Calculations on rock-salt LaP (Fm-3m) with HSEsol yield a calculated band gap of 0.00 eV. With MACE-MPA-0 (machine-learned potential), we obtain for PdCo5Al6 intermetallic (C2/m) a shear modulus (Hill average) of 94.82 GPa and a Young's modulus (Hill average) of 242.3 GPa. With LDA, we obtain for InAs (indium arsenide) (P4/nmm) a mean Fermi velocity of 5.186 10⁵ m/s. With PBE, we obtain for Ce2YScO6 (cerium yttrium scandium oxide) (P3m1) (at 8 GPa) a magnetic moment of 0.20 μB/atom. Calculations on In2Ga3P3As2 (Cm) (-2.25% biaxial strain in the (100) plane, other dimensions held) with PBE yield a mean distance to the nearest neighbour of 2.406 Å, a shortest distance from As to its first shell of neighbours of 2.445 Å and a longest distance from As to its first shell of neighbours of 2.638 Å. Calculations on Ti2Mo2CN (I-4m2) with PBEsol yield a formation energy of -0.69 eV/atom. Calculations on Sc4InB2N7 (Cm) (-0.5% biaxial strain in the (001) plane) with PBE yield a hole mass (harmonic mean over directions) of 0.609 m_e, an energy relative to the unstrained cell of 0.506 meV/atom and a mean in-plane stress, positive in tension of -1.199 GPa. With HSE06, we obtain for Mo2SeTe3 (P3m1) (+0.75% biaxial strain in the (0001) plane) a calculated smallest direct gap of 1.139 eV. With PBEsol, we obtain for Fe2Co3Pt (Cmmm) (+1.6% biaxial strain in the (100) plane) a magnetic moment of 1.82 μB/atom. Calculations on TiZrS4 (titanium zirconium sulfide) (P-3m1) (-1.2% biaxial strain in the (0001) plane) with LDA yield an energy relative to the unstrained cell of 3.224 meV/atom and a mean in-plane stress, positive in tension of -2.291 GPa. Calculations on AgLiCuS2 (I-4m2) with SevenNet-0 (machine-learned potential) yield a lowest optical phonon at the zone centre (negative if imaginary) of -30.63 cm⁻¹. With LDA, we obtain for full-Heusler TiRu2Al a density of states within about 0.2 eV of the Fermi level of 0.859 states/eV per atom and a mean Fermi velocity of 3.473 10⁵ m/s. Calculations on Pb4SSe3 (Imm2) with HSE06 yield a calculated smallest direct gap of 1.564 eV. Measurements on CdSe (P63mc) find an electron mass of 0.13 m_e (at Γ). Calculations on wurtzite CdSe (P63mc) with LDA yield an electron effective mass of 0.04 m_e. Calculations on NiGa2Se4 (I-42m) with SevenNet-0 (machine-learned potential) yield a volume of 24.0 Å³/atom. Calculations on ZrMoN2 (P-3m1) (+1.5% biaxial strain in the (11-20) plane) with SCAN yield a density of states within about 0.2 eV of the Fermi level of 0.291 states/eV per atom. Calculations on rock-salt SrS (Fm-3m) (+3.6% biaxial strain in the (110) plane, other dimensions held) with PBE yield an energy relative to the unstrained cell of 23.56 meV/atom and a mean in-plane stress, positive in tension of 3.587 GPa. Calculations on Ge3Sn (P-4m2) with PET-OMAD-S (machine-learned potential) yield a volume of 25.6 Å³/atom. Calculations on AgAu2N (P4/mmm) (-0.5% biaxial strain in the (001) plane) with PBEsol yield a volume of 18.8 Å³/atom. With r2SCAN+rVV10, we obtain for cubic CsCaCl3 a volume of 30.9 Å³/atom. With PBE, we obtain for Ga5P2As3 (I-4m2) (+1% uniaxial strain along [100]) an electron effective mass of 0.04 m_e. With GFN1-xTB (tight binding), we obtain for ZrSi2N4 (Pm) a volume of 12.7 Å³/atom. Measurements on SiC (cubic, F-43m) find a smallest direct gap of 6.0 eV (300 K). Calculations on 4H-SiC (P63mc) (started as P63mc) with HSE06@PBE yield a calculated smallest direct gap of 4.416 eV. With WC, we obtain for LiCaSb (P4/nmm) a volume of 24.5 Å³/atom.